Calculations on MnFeAl in P4/nmm with DFT-r2SCAN yield an atomic volume of 13.4 Å3/atom.

With DFT-r2SCAN, we obtain for In5Pt2Ba in Immm, No. 71 an atomic volume of 24.5 Å3/atom.